substitutional P on an Mo site at the coincidence interface between tetragonal MoSi2(110) and TiN(001), 1 solute per 1.06 nm², 6:12 surface unit cell match, twist angle 1.7°, TiN strain 2.7% and -3.8%
functional: r2SCAN
remark: not checked against measurements; an idealized interface, with no sites tried inside the TiN; the solute relaxes over 1 Å off that site
segregation energy at the most stable site, relative to a substitutional site in bulk MoSi2 (negative = favorable segregation): -4.01 eV

S atom replacing Si at the coincident-lattice interface between tetragonal MoSi2(110) and the Si-terminated (111) face of 3C-SiC, solute in place of Si, 0.7 Å away from the interface plane, areal density one solute per 0.71 nm², 4:9 cell matching, rotation angle 0.1°, SiC in-plane strains of -2% and -2.3%
functional: r2SCAN
remark: not checked against measurements; an idealized interface, with no sites tried inside the SiC; the solute relaxes over 1 Å off that site
segregation energy relative to a substitutional site in bulk MoSi2 (negative = favorable segregation): -1.34 eV

Al at a Mo site of the coincidence interface joining the (110) face of tetragonal MoSi2 to the (110) face of bcc Ta, area per solute 1.06 nm², surface cell ratio 3:7, relative rotation 24.7°, residual Ta strain 1.4% / -3.1%
functional: r2SCAN
remark: not checked against measurements; an idealized interface, with no sites tried inside the Ta
segregation energy at the most stable site, relative to a substitutional site in bulk MoSi2 (negative = favorable segregation): -1.94 eV

Cl-for-Si substitution at the CSL interface of tetragonal MoSi2(110) and WC-type TaN(0001) (N-terminated), 1 solute per 0.71 nm², 4:9 surface unit cell match, twist angle 0.1°, TaN strain 2.8% and 2.5%
functional: RPBE
remark: not checked against measurements; an idealized interface, with no sites tried inside the TaN
segregation energy at the most stable site, relative to a substitutional site in bulk MoSi2 (negative = favorable segregation): -2.57 eV

Cu in place of Si at the CSL interface of tetragonal MoSi2(110) with β-Si3N4(0001), 1 solute per 0.53 nm², 3:1 surface unit cell match, twist angle 29.9°, Si3N4 strain 3.1% and 2.8%
functional: RPBE
remark: not checked against measurements; an idealized interface, with no sites tried inside the Si3N4
segregation energy at the most stable site, relative to a substitutional site in bulk MoSi2 (negative = favorable segregation): 0.13 eV

tetragonal MoSi2(110) ∥ α-quartz SiO2(0001) (O-terminated) coincidence interface with Mn on an Mo site, 1 solute per 1.59 nm², 9:7 surface unit cell match, twist angle 19°, SiO2 strain 4.4% and 4%
functional: PBEsol
remark: not checked against measurements; an idealized interface, with no sites tried inside the SiO2; the partner has distorted
segregation energy at the most stable site, relative to a substitutional site in bulk MoSi2 (negative = favorable segregation): -1.04 eV

MoSi2 (C11b) (211) twin boundary with Ru on Mo sites, 0.85 nm² per solute atom
functional: PBEsol
remark: not checked against measurements
segregation energy at the most stable site, relative to a substitutional site in bulk MoSi2 (negative = favorable segregation): -0.54 eV

P substituting for Mo at the coincidence interface of tetragonal MoSi2(110) with two sheets of graphene, substituting for Mo 1.6 Å from the interface plane, one solute atom per 0.71 nm², matched at 4:13 surface cells, rotated by 13.9°, graphene strained by 2.1% and 1.8%
functional: r²SCAN+rVV10
remark: not checked against measurements; an idealized interface, with no sites tried inside the graphene
segregation energy relative to a substitutional site in bulk MoSi2 (negative = favorable segregation): -4.23 eV